We ran r2SCAN+rVV10 on a 180° ferroelectric domain wall lying in the (11-20) plane of wurtzite Ga₀.₈₁₇Sc₀.₁₈₃N (armchair inversion domain boundary, single random configuration of 240 sites) and found that its d_mean(Ga) inside a domain is 1.954 Å, its d_mean(Sc) inside a domain is 2.067 Å, its mean bond length dav of Ga in the domain-wall layer is 1.950 Å and its mean bond length dav of Sc in the domain-wall layer is 2.060 Å.

When a 180° ferroelectric domain wall lying in the (11-20) plane of wurtzite GaN (armchair 180° wall, a-lattice strained biaxially by +2%, ⊥ Ps) is calculated with r2SCAN+rVV10, the d_mean(Ga) inside a domain is 1.964 Å, the mean bond length dav of Ga in the domain-wall layer is 1.960 Å and the average Ga bond length in the activated state for wall propagation is 1.974 Å.

We ran r2SCAN+rVV10 on a 180° ferroelectric domain wall lying in the (10-10) plane of wurtzite Ga₀.₅₀₀Sc₀.₅₀₀N (IDB*-type inversion domain wall (zigzag), one random occupation of a 216-site cell) and found that its d_mean(Ga) inside a domain is 1.970 Å, its d_mean(Sc) inside a domain is 2.093 Å, its mean bond length dav of Ga in the domain-wall layer is 1.968 Å and its mean bond length dav of Sc in the domain-wall layer is 2.103 Å.

When a 180° ferroelectric domain wall lying in the (10-10) plane of wurtzite Al₀.₂₅₀Ga₀.₇₅₀N (IDB*-type inversion domain wall (zigzag), one random occupation of a 216-site cell) is calculated with r2SCAN+rVV10, the d_mean(Ga) inside a domain is 1.943 Å, the d_mean(Al) inside a domain is 1.893 Å, the mean bond length dav of Ga in the domain-wall layer is 1.937 Å and the mean bond length dav of Al in the domain-wall layer is 1.887 Å.

When a 180° ferroelectric domain wall lying in the (11-20) plane of wurtzite Ga₀.₅₀₀Sc₀.₅₀₀N (armchair inversion domain boundary, single random configuration of 240 sites) is calculated with r2SCAN+rVV10, the d_mean(Ga) inside a domain is 1.971 Å, the d_mean(Sc) inside a domain is 2.086 Å, the mean bond length dav of Ga in the domain-wall layer is 1.972 Å and the mean bond length dav of Sc in the domain-wall layer is 2.094 Å.

When α-PbO2-type TiO2 with 4 Ga for Ti and 4 Ta for Ti in 8 formula units (lowest arrangement found, stress-free, space group P2/c) is calculated with r2SCAN+rVV10 (remark: not checked against measurements; the α-PbO2-type cell's phonons weren't tested), the mean Ga–X distance (X = bonded atom) is 1.982 Å, the effective CN of Ga atoms is 5.9, the mean Ta–X distance (X = bonded atom) is 1.972 Å and the effective CN of Ta atoms is 5.6.

We ran r2SCAN+rVV10 on a 180° ferroelectric domain wall lying in the (21-30) plane of wurtzite Ga₀.₈₇₀Sc₀.₁₃₀N (IDB*, kink density 1 per 2.5 cells, wall displacement via kink migration, single random-alloy realization, 216 sites) and found that its d_mean(Ga) inside a domain is 1.951 Å, its d_mean(Sc) inside a domain is 2.064 Å, its mean bond length dav of Ga in the domain-wall layer is 1.947 Å and its mean bond length dav of Sc in the domain-wall layer is 2.060 Å.

We ran r2SCAN+rVV10 on a 180° ferroelectric domain wall lying in the (10-10) plane of wurtzite Ga₀.₅₆₅Sc₀.₄₃₅N (IDB*-type inversion domain wall (zigzag), one random occupation of a 216-site cell) and found that its d_mean(Ga) inside a domain is 1.965 Å, its d_mean(Sc) inside a domain is 2.090 Å, its mean bond length dav of Ga in the domain-wall layer is 1.962 Å and its mean bond length dav of Sc in the domain-wall layer is 2.093 Å.